DFT results

Crystal	Space group	Theory	max. phonon frequency [cm-1]	Highest zone-center longitudinal optical phonon frequency [cm-1]	Phonon band center [cm-1]	Debye temp. (from avg. phonon frequency) [K]	Width of the largest phonon bandgap [cm-1]	Zero-point energy correction [meV per atom]
Ba2Ni(BO3)2	C2/m	r²SCAN+U	1314	1314	445	854	235	82.8
LiOH·H<sub>2</sub>O	C2/m	r²SCAN+rVV10	3746	3736	1029	1973	1050	191.3
Ca<sub>3</sub>La<sub>3</sub>(BO<sub>3</sub>)<sub>5</sub>	P6<sub>3</sub>mc	r2SCAN	1375	1375	485	931	248	90.3
KY<sub>2</sub>CuS<sub>4</sub>	Cmcm	r2SCAN	341	341	183	351	12	34.1